Formula, Symmetry, Theory, Result
Rb4MgP2, R-3m, PET-MAD-S 1.6 (machine-learned potential), shear modulus (Hill average) 5.70 GPa; Young's modulus (Hill average) 15.10 GPa; elastic constant C11 22.97 GPa; elastic constant C12 10.15 GPa; elastic constant C13 7.80 GPa; elastic constant C33 32.41 GPa
Ba2ZnO2I2, No. 12, PBEsol, shear modulus (Hill average) 16.77 GPa; Young's modulus (Hill average) 43.27 GPa; Poisson's ratio (Hill average) 0.290; longitudinal speed of sound in a polycrystal 3.193 km/s; transverse speed of sound in a polycrystal 1.736 km/s
Ti4RhCu, No. 65, MACE-MPA-0 (machine-learned potential), shear modulus (Hill average) 65.99 GPa; Young's modulus (Hill average) 174.8 GPa; Poisson's ratio (Hill average) 0.324; longitudinal speed of sound in a polycrystal 6.260 km/s; transverse speed of sound in a polycrystal 3.193 km/s; elastic Debye temperature 429.0 K
MgCu2GeSeTe3, Cm, PBEsol, shear modulus (Hill average) 20.30 GPa; Young's modulus (Hill average) 54.14 GPa; Poisson's ratio (Hill average) 0.333; longitudinal speed of sound in a polycrystal 3.877 km/s; transverse speed of sound in a polycrystal 1.939 km/s; elastic Debye temperature 217.6 K